Formula, Symmetry, Case, Functional, Result
LaRuNiGa2(1 0 0), "P4/nmm, No. 129", 6.5 Å thick, r²SCAN+rVV10, E_vac − EF 3.98 eV
Ti6Ga2C(1 1 1), "Fm-3m, No. 225", 18.7 Å thick, PET-OMat-S (machine-learned potential), surface formation energy 1.67 J/m^2